{"compound": "CdPbSnS3", "space_group": "No. 31", "method": "rev-vdW-DF2", "enthalpy of mixing ΔH_mix from the Pmmn end members Pb2SnS3 and Cd2SnS3 [meV/atom]": 6.591}
{"compound": "CdPb3Sn2S6", "space_group": "No. 6", "method": "hybrid DFT (HSE06)", "enthalpy of mixing ΔH_mix from the Pmmn end members Pb2SnS3 and Cd2SnS3 [meV/atom]": 1.737}